Formula, Symmetry, Method, Remark, Result, experiment
KCaSb, "F-43m, no. 216", hybrid DFT (HSE06), -, calculated minimum vertical gap between the valence and conduction bands 2.57 eV, -
K₂FeSbSe₄, "P-1, no. 2", r2SCAN+rVV10, -, formation energy -0.8 eV per atom, -
cubic perovskite PbGeO₃, -, DFT (r2SCAN), -, density ρ 9.61 g/cm³; E_compound − E_competing phases 177 meV atom⁻¹; E_coh 4.51 eV per atom, PbGeO3 (phase not stated): density 6.54 g/cm³ (single crystal)
SrCu₃O₄, "Cmmm, no. 65", r2SCAN+rVV10, -, net spin moment 0.0 μB per atom, -
Rb₂PdI₅Br, "P42₁2, no. 90", r2SCAN+rVV10, -, calculated band-gap energy 0.3 eV, -
Ni₃S₈, "R-3, no. 148", DFT-PBE, -, density ρ 4.06 g/cm³; E_compound − E_competing phases 68 meV atom⁻¹; E_coh 3.70 eV per atom; density of states at the Fermi level 0.65 per eV per atom, -
YbCuSi, "P6₃/mmc, no. 194", DFT (r2SCAN), -, formation energy -0.6 eV per atom, -
CuNi(CN)4, Cmcm, r2SCAN+rVV10, -, formation energy 0.4 eV per atom, -
Ag₂MnTeO₆, "R-3, no. 148", DFT-PBE, -, formation energy -0.7 eV per atom, -
double perovskite LiLa₂SbO₆, -, DFT-PBE, -, density ρ 6.27 g/cm³; E_compound − E_competing phases 4 meV atom⁻¹; E_coh 5.75 eV per atom, -
Gd(OH)₂Cl·H₂O, "P2₁/m, no. 11", r2SCAN+rVV10, -, volume 11 Å³/atom, -
KPbAlO₄, "I-4, no. 82", DFT-PBE, -, formation energy -1.7 eV per atom, -
KReCl₅, "C2/c, no. 15", DFT (r2SCAN), -, largest local moment 1.73 Bohr magnetons; saturation magnetization 0.00 T; min(E_non-FM) − E_FM -5 meV per magnetic atom, -
GaAl₃Te₆, "P1, no. 1", DFT (r2SCAN), -, density ρ 4.66 g/cm³; E_compound − E_competing phases 14 meV atom⁻¹; E_coh 3.23 eV per atom, -
K₃AlF₆, "I4/m, no. 87", hybrid DFT (HSE06), -, net spin moment 0.0 μB per atom, -
InCrF3, I4/mcm, r2SCAN+U, -, largest local moment 3.09 Bohr magnetons; saturation magnetization 0.00 T; min(E_non-FM) − E_FM -4 meV per magnetic atom, -
Ba₂CrRuO₆, "Fm-3m, no. 225", r2SCAN+U, -, net spin moment 0.0 μB per atom, -
FeS₄, "P2₁/c, no. 14", DFT-PBE, -, formation energy -0.1 eV per atom, -
BaCrO₂, "P4/mmm, no. 123", r2SCAN+U, -, largest local moment 2.88 Bohr magnetons; saturation magnetization 0.00 T; min(E_non-FM) − E_FM -176 meV per magnetic atom, -
GdFe₄P₁₂, "Im-3, no. 204", DFT (r2SCAN), -, largest local moment 7.01 Bohr magnetons; saturation magnetization 0.31 T; absolute spin polarisation at the Fermi level 72 %; min(E_non-FM) − E_FM 16 meV per magnetic atom, -
TiClF₂, "Cm, no. 8", r2SCAN+U, the magnetic order is undecided, largest local moment 0.70 Bohr magnetons; saturation magnetization 0.17 T; min(E_non-FM) − E_FM 0.1 meV per magnetic atom, -
NaAs, "P2₁/c, no. 14", HSEsol, -, net spin moment 0.0 μB per atom, -
LaAuTe, Pnma, DFT-PBE, -, net spin moment 0.0 μB per atom, -
MgSO₄, "R-3, no. 148", r2SCAN+rVV10, -, formation energy -2.0 eV per atom, "MgSO4 (Cmcm): formation enthalpy -1284.9 kJ/mol, or -2.2195 eV/atom (298 K)"
TlSbTeSe, "R3m, no. 160", r2SCAN+rVV10, -, volume 31 Å³/atom, -
ScSBr, "Pmmn, no. 59", DFT-PBE, -, net spin moment 0.0 μB per atom, -
LuZrCl₇, "P2₁/m, no. 11", DFT-PBE, -, density ρ 2.58 g/cm³; E_compound − E_competing phases 41 meV atom⁻¹; E_coh 4.28 eV per atom, -
La₄Cr₂O₄I₉, "C2/m, no. 12", r2SCAN+U, the magnetic order is undecided, net spin moment 0.0 μB per atom, -
Li8Hg3S6, C2, r2SCAN+rVV10, -, volume 18 Å³/atom, -
Ba₃Mn₄Ni₂P₆, "Fmmm, no. 69", DFT (r2SCAN), -, formation energy -0.9 eV per atom, -
RbCdP, "P4/nmm, no. 129", HSEsol, -, calculated band-gap energy 1.1 eV, -
Na₂Mg₆O₇, "R-3m, no. 166", hybrid DFT (HSE06), -, calculated band-gap energy 0.0 eV, -